Formula	Case	Theory	Remark	Thermochemical threshold energy at 0 K [eV]
the gas-phase dissociative ionization e⁻ + Ga(CH2SiMe3)Cl2 → GaCl2 + CH2SiMe3⁺ (rearranged) + 2 e⁻	-	B2GP-PLYP-D3(BJ)//ωB97X-D3(BJ)	not checked against measurements	9.78
ionizing electron–Pt(OH) collision yielding OH⁺ + Pt + 2e in the gas phase	-	PBE0-D3(BJ)//ωB97X-D3(BJ)	not checked against measurements; a ground state's spin is unsure	15.91
gas-phase dissociative electron attachment e⁻ + SH(OMe) → S(OMe) + H⁻	-	r2SCAN-D4//ωB97X-D3(BJ)	not checked against measurements	2.46
gas-phase dissociative ionization e⁻ + MoCl5(NHMe2) → MoCl4(NHMe2)⁺ + Cl + 2 e⁻	-	ωB97M-V//ωB97X-D3(BJ)	not checked against measurements	9.96
gas-phase dissociative ionization e⁻ + C6H6 → Ph⁺ + H + 2 e⁻	parent molecule: benzene	CCSD(T)//ωB97X-D3(BJ)	-	13.03
gas-phase dissociative ionization e⁻ + GaMe2(OSiH3) → GaMe2 + SiH3O⁺ (rearranged) + 2 e⁻	-	CCSD(T)//ωB97X-D3(BJ)	not checked against measurements	11.22
fragmentation of an isolated Te(SH)2 molecule into Te(SH)⁻ and SH upon electron attachment	-	PBE0-D3(BJ)//ωB97X-D3(BJ)	not checked against measurements	0.27
the gas-phase dissociative electron attachment e⁻ + Rh(Me-amd)2 → Rh(Me-amd)⁻ + Me-amd	Me-amd: N,N'-dimethylacetamidinato	ωB97M-V//ωB97X-D3(BJ)	not checked against measurements; a ground state's spin is unsure	3.60
gas-phase EI fragmentation MoHCl + e⁻ → [MoH]⁺ + Cl + 2e⁻	-	B2GP-PLYP-D3(BJ)//ωB97X-D3(BJ)	not checked against measurements	11.48
dissociative attachment of a free electron to SiHFI2 (gas phase, products SiHFI⁻ and I)	-	ωB97M-V//ωB97X-D3(BJ)	not checked against measurements	0.66
gas-phase reaction e + GaF2Cl → GaFCl + F⁺ + 2e	-	B2GP-PLYP-D3(BJ)//ωB97X-D3(BJ)	not checked against measurements	22.53
gas-phase dissociative electron attachment e⁻ + RuMeCl2 → RuMeCl⁻ + Cl	-	r2SCAN-D4//ωB97X-D3(BJ)	not checked against measurements	1.96
gas-phase dissociative ionization e⁻ + ZnH(NHtBu) → ZnH + NHtBu⁺ (rearranged) + 2 e⁻	-	PBE0-D3(BJ)//ωB97X-D3(BJ)	not checked against measurements	8.14
the gas-phase ion-pair formation e⁻ + C6F12O → CF3CFC(O)CF(CF3)2⁺ (rearranged) + F⁻ + e⁻	parent molecule: perfluoro(2-methyl-3-pentanone)	B2GP-PLYP-D3(BJ)//ωB97X-D3(BJ)	not checked against measurements	10.56
gas-phase dissociative electron attachment e⁻ + GaMe(iBu) → Ga(iBu) + CH3⁻	-	CCSD(T)//ωB97X-D3(BJ)	not checked against measurements	1.39
gas-phase reaction e + RuO3F2 → RuO2F2 + O⁺ + 2e	-	ωB97M-V//ωB97X-D3(BJ)	not checked against measurements; the double hybrid and the other functionals disagree; spin-contaminated	15.23